At the HSE06 level, MgCdSn2As4 (space group I-4) shows a calculated minimum direct energy gap of 0.84 eV.
According to derived from the RPA on the spins' coupling (on r2SCAN+U's orbitals), CaLaCrTiO6 (space group Pc) has a ΔE_RPA = E(FM) − E(lowest antiparallel order) of 8.4 meV per magnetic atom.